Calculated properties

Formula  Symmetry  Method  Magnetic moment [Bohr magnetons per atom]
Rb<sub>3</sub>Tl<sub>5</sub>  C2/c, monoclinic  r2SCAN+rVV10  0.00
SrPt<sub>3</sub>P  P4mm, tetragonal  r2SCAN meta-GGA  0.00
Na<sub>2</sub>Li<sub>4</sub>Br<sub>3</sub>Cl<sub>3</sub>  P4mm, tetragonal  r2SCAN meta-GGA  0.00
Ru<sub>2</sub>ZrGa  Fm-3m, cubic  r2SCAN meta-GGA  0.00
TaCN3  R-3c  HSE06 hybrid DFT  0.00
Ga<sub>2</sub>SbSeBr  Cmc2<sub>1</sub>, orthorhombic  HSE06+D3  0.00
Li8BaCd  R3m  r2SCAN+rVV10  0.00
cuprous iodide  P6<sub>3</sub>/mmc, hexagonal  vdW-DF3-opt2  0.00